DFT results

* amorphous Si$_{3}$N$_{4}$ with surface densities of 4.3 NH$_{2}$ and 4.3 NH per nm², reaction N-H* + Hf(OtBu)4 → N-Hf(OtBu)3* + tBuOH (Hf(OtBu)4 = tetrakis(tert-butoxo)hafnium) at a full inhibitor layer of acetylacetone (enol) (bound by Hacac + NH2* → C5H7O2* + NH3; 3.4 per nm²), less one molecule per cell,, 1.16 nm² cell: optB88-vdW//r2SCAN+rVV10 (remark: not checked against measurements; its edge-sharing tetrahedra may be unusually reactive; one patch of a glass that a learned potential made; the slab has a lower form) reaction energy before product desorption, relative to the separated reactants 2.19 eV, energy of the separated products relative to the separated reactants 1.16 eV